First-principles data

[DFT (LDA)] layered hexagonal (held flat) GaN with Be on 8.33% of the cation sites and Hf on 8.33% of the cation sites, stress-free, one quasi-random Ga40Be4Hf4N48 cell (remark: not checked against measurements): energy relative to the wurtzite-type (B4) structure = 361.3 meV per formula unit
[r2SCAN+rVV10] rs-GaN with 4.17 cation% Mg and 2.08 cation% Ta, cell and ions relaxed to zero stress, single Ga₄₅Mg₂TaN₄₈ SQS cell (remark: this method missed its lab check): energy relative to the wurtzite-type (B4) structure = 791.2 meV per formula unit
[DFT-r2SCAN] layered hexagonal (held flat) Al0.75Sc0.25N with As on 2.08% of the anion sites, stress-free, one quasi-random Al36Sc12N47As cell (remark: not checked against measurements): energy relative to the wurtzite-type (B4) structure = 173.0 meV per formula unit
[DFT-r2SCAN] zinc and hafnium co-doped Al₀.₇₅Sc₀.₂₅N, hexagonal BN-like polymorph with planarity enforced, 8.33% and 8.33% of cation sites respectively, cell and ions relaxed to zero stress, single Al₂₈Sc₁₂Hf₄Zn₄N₄₈ SQS cell (remark: not checked against measurements): energy relative to the wurtzite-type (B4) structure = 86.5 meV per formula unit
[HSE06 on r2SCAN+rVV10 geometries] planar-constrained hexagonal h-Zn₀.₆₇Mg₀.₃₃O doped with Ga on 8.33% of cation sites and charge-balanced by 4.17% cation vacancies, cell and ions relaxed to zero stress, single Zn₂₆Mg₁₆Ga₄O₄₈ SQS cell (remark: not checked against measurements): energy relative to the wurtzite-type (B4) structure = 28.0 meV per formula unit
[DFT (LDA)] layered hexagonal (held flat) Al0.67Sc0.33N with Mg on 4.17% of the cation sites and Ti on 4.17% of the cation sites, stress-free, one quasi-random Al28Sc16Ti2Mg2N48 cell (remark: not checked against measurements): energy relative to the wurtzite-type (B4) structure = 0.0 meV per formula unit
[HSE06 on r2SCAN+rVV10 geometries] (Si, C)-codoped rock-salt AlN with 4.17% of the cations replaced by Si and 4.17% of the anions by C, cell and ions relaxed to zero stress, single Al₄₆Si₂C₂N₄₆ SQS cell (remark: the same calculation in r2SCAN+rVV10 missed its lab check): energy relative to the wurtzite-type (B4) structure = 342.8 meV per formula unit
[HSE06 on r2SCAN+rVV10 geometries] zinc-blende-phase ZnO alloyed with S on 2.08% of the anion sublattice, no applied stress or strain, modeled with a Zn₄₈O₄₇S cell (remark: not checked against measurements): energy relative to the wurtzite-type (B4) structure = 21.4 meV per formula unit
[DFT (LDA)] zinc blende ZnO with La on 8.33% of the cation sites and compensating vacancies on 4.17% of the cation sites, stress-free, one quasi-random Zn42La4O48 cell (remark: not checked against measurements): energy relative to the wurtzite-type (B4) structure = 3.4 meV per formula unit
[DFT (LDA)] rs-GaN with 16.7 cation% Ca and 8.33 cation% Nb, cell and ions relaxed to zero stress, single Ga₃₆Ca₈Nb₄N₄₈ SQS cell (remark: the same calculation in r2SCAN+rVV10 missed its lab check): energy relative to the wurtzite-type (B4) structure = 438.7 meV per formula unit
[r2SCAN+rVV10] zb-Zn₀.₆₇Mg₀.₃₃O:Si with Si on 2.08% of cation sites and compensating cation vacancies on 2.08%, cell and ions relaxed to zero stress, single Zn₃₀Mg₁₆SiO₄₈ SQS cell (remark: not checked against measurements): energy relative to the wurtzite-type (B4) structure = 27.1 meV per formula unit
[HSE06 on r2SCAN+rVV10 geometries] layered hexagonal (held flat) AlN with P on 2.08% of the anion sites, no applied stress or strain, modeled with an Al₄₈PN₄₇ cell (remark: not checked against measurements): energy relative to the wurtzite-type (B4) structure = 242.5 meV per formula unit
[DFT-r2SCAN] BeO with the flat-layer hexagonal structure, held unbuckled, under no external stress (remark: not checked against measurements): energy relative to the wurtzite-type (B4) structure = 265.0 meV per formula unit
[r2SCAN+rVV10] zinc and germanium co-doped GaN, hexagonal BN-like polymorph with planarity enforced, 4.17% and 4.17% of cation sites respectively, cell and ions relaxed to zero stress, single Ga₄₄Zn₂Ge₂N₄₈ SQS cell (remark: not checked against measurements): energy relative to the wurtzite-type (B4) structure = 480.5 meV per formula unit
[r2SCAN+rVV10] layered hexagonal (held flat) Al₀.₇₅Sc₀.₂₅N with P on 4.17% of the anion sites, cell and ions relaxed to zero stress, single Al₃₆Sc₁₂P₂N₄₆ SQS cell (remark: not checked against measurements): energy relative to the wurtzite-type (B4) structure = 187.7 meV per formula unit
[DFT-r2SCAN] zinc blende Al0.75Sc0.25N with Mg on 4.17% of the cation sites and Si on 4.17% of the cation sites, stress-free, one quasi-random Al32Sc12Si2Mg2N48 cell (remark: not checked against measurements): energy relative to the wurtzite-type (B4) structure = 111.0 meV per formula unit